Compound, Symmetry, System, lab value, Functional, Remark, Result
chalcopyrite AgGaS2, "I-42d, tetragonal", "indium at the gallium position (In_Ga), 1 in every 8 substituted", "undoped AgGaS2 (I-42d): band gap = 2.7 eV (300 K, thermal gap)", GW (G₀W₀@HSE06), -, calculated widest gap near the Fermi level 2.256 eV; calculated gap between filled and empty levels 2.256 eV
Hf3WO8, "P2, monoclinic", "neutral vacancy on the oxygen sublattice (V_O) (site 1 of 4), 24-site supercell, all Δμ = 0 relative to the elemental phases", -, HSE, doubtful: it includes the strain energy of another functional's geometry, defect formation energy 5.33 eV
(110) BiGaSe3 surface, "P2_1/m, monoclinic", slab thickness = 13.9 Å, -, HSE, -, mean distance to the nearest neighbour 2.503 Å; distance between the film's outermost nuclei 13.65 Å; shortest distance between two atoms 2.301 Å
(100) SrCa2Ga2 surface, "I4/mmm, tetragonal", slab thickness = 14.5 Å, -, vdW-DF, -, work function 1.72 eV
ScHf2Si2, P4/mbm, "(100) surface, 7.0 Å film", -, HSE03+SOC, doubtful: it includes the strain energy of another functional's geometry, surface energy 2.14 J/m²
(10-10) Sc2C surface, "P-3m1, trigonal", slab thickness = 11.4 Å, -, r²SCAN, -, calculated band gap 0.00 eV
Ti4VGe3, I4/mcm, -, -, GGA-PBEsol, -, density of states within about 0.4 eV of the Fermi level 0.873 states/eV per atom; shear modulus (Hill average) 83.89 GPa; Young's modulus (Hill average) 213.1 GPa; elastic constant C11 301.4 GPa; elastic constant C12 107.1 GPa; elastic constant C13 75.43 GPa
Zr2Ni3, "Cmce, orthorhombic", -, -, r²SCAN, -, density of states within about 0.4 eV of the Fermi level 0.950 states/eV per atom
MgHf5Ir6, "C2/m, monoclinic", "platinum at the iridium position (Pt_Ir) (next to 6 Hf, 4 Ir and 2 Mg), 1 in every 12 substituted", -, r²SCAN, -, substitution energy 0.07 eV
Sn2Si5C, "Pm, monoclinic", "neutral antisite tin on the silicon sublattice (Sn_Si) (site 4 of 5), supercell size: 32 atoms", -, r²SCAN, -, density of states within about 0.4 eV of the Fermi level 0.211 states/eV per atom
(110) Sc4Ni5Zn surface, "P4/mmm, tetragonal", slab thickness = 8.8 Å, -, r²SCAN, doubtful, density of states within about 0.2 eV of the Fermi level 0.519 states/eV per atom
IrPdCuGa, F-43m, "(110) surface, 8.4 Å film", -, GGA-PBEsol, -, work function 5.05 eV
Ba2ZnHg3Al2Ge2, "C2, monoclinic", -, -, GGA-PBEsol, -, energy of formation -0.40 eV per atom
CdZnTe2, "P3m1, trigonal", "arsenic at the tellurium position (As_Te) (next to 1 Cd and 3 Zn), 1 in every 18 substituted", -, HSE, -, calculated widest gap near the Fermi level 1.610 eV; calculated gap between filled and empty levels 0.000 eV
MgPb3SnS5, R3m, -, -, r²SCAN, -, energy of formation -0.78 eV per atom
AuCuIn, "I4/mmm, tetragonal", -, -, GGA-PBEsol, without LO-TO splitting, top optical phonon 186 cm⁻¹